Al3Cr4 (space group #139) was studied in PBEsol, where its lattice constant a equals 2.954 Å and its lattice constant c equals 20.15 Å.
Within HSE06, Ga4Al3P4As3 (space group Cm) is found to have a lattice constant a of 17.12 Å, a lattice constant b of 3.932 Å and a lattice constant c of 9.628 Å.
Ni7Ti5 (space group #164) was studied in r²SCAN, where its lattice constant a equals 4.783 Å and its lattice constant c equals 7.726 Å.
Si_Ga (site 3 of 4) in Al3Ga4N5P2 (space group #8) (substituted fraction x = 1/8) was studied in r²SCAN, where its lattice constant a equals 24.87 Å, its lattice constant b equals 3.321 Å, its lattice constant c equals 4.475 Å, its mean distance from the doped site to its 4 nearest neighbours equals 1.799 Å and its change in volume per atom equals -2.072 %.
CaSr5 (space group #59) was studied in r²SCAN, where its lattice constant a equals 6.138 Å, its lattice constant b equals 12.38 Å and its lattice constant c equals 8.654 Å.
Cd_Cu (site 4 of 5) in Cu8AgPt3 (space group #47) (substituted fraction x = 1/32) was studied in r²SCAN, where its lattice constant a equals 3.658 Å, its lattice constant b equals 3.778 Å, its lattice constant c equals 11.39 Å, its mean distance from the doped site to its 12 nearest neighbours equals 2.693 Å and its change in volume per atom equals 1.244 %.
Within r²SCAN, F_O in delafossite CoPtO2 (substituted fraction x = 1/14) is found to have a lattice constant a of 2.834 Å, a lattice constant c of 17.88 Å, a mean distance from the doped site to its 4 nearest neighbours of 2.010 Å and a change in volume per atom of 1.332 %.
Au_Ti in CdI2-type titanium ditelluride (substituted fraction x = 1/9) was studied in rev-vdW-DF2, where its lattice constant a equals 3.794 Å, its lattice constant c equals 6.406 Å, its mean distance from the doped site to its 6 nearest neighbours equals 2.847 Å and its change in volume per atom equals 0.557 %.
Within r²SCAN, CoAuSn2 (space group P-3m1) is found to have a lattice constant a of 4.088 Å and a lattice constant c of 5.325 Å.
Cd substituting for Al (next to 4 Cu) in CoCu3Al5 (space group C2) (1 in 20) was studied in PBEsol, where its lattice constant a equals 5.654 Å, its lattice constant b equals 5.655 Å, its lattice constant c equals 8.993 Å, its mean distance from the doped site to its 4 nearest neighbours equals 2.507 Å and its change in volume per atom equals 1.096 %.
W_V in VNbS5 (space group #11) (substituted fraction x = 1/4) was studied in r²SCAN+D3(BJ), where its lattice constant a equals 8.780 Å, its lattice constant b equals 3.326 Å and its lattice constant c equals 9.800 Å.
B_C in SnSi3CGe3 (space group #25) (substituted fraction x = 1/4) was studied in r²SCAN, where its lattice constant a equals 3.721 Å, its lattice constant b equals 7.724 Å, its lattice constant c equals 5.436 Å, its mean distance from the doped site to its 4 nearest neighbours equals 2.105 Å and its change in volume per atom equals 0.756 %.